Simulation summary

compound & case & method & remark & log₁₀[k(200 °C)/s⁻¹] & log₁₀[k(300 °C)/s⁻¹] & log₁₀[k(400 °C)/s⁻¹] \\
\hline
H out-diffusion at the Ru(10-10) surface & H adlayer at 10.1 atoms nm⁻², 7 per cell, its weakest-bound atom from the most stable site 2.15–4.3 Å deep to the most stable site no deeper than 2.15 Å, other adatoms left on the surface, no tunneling & BEEF-vdW + harmonic transition-state theory on rescaled rev-vdW-DF2 geometries and vibrations & not checked against measurements; the saddle leads to a state with another adatom moved & 4.7 & 6.2 & 7.2 \\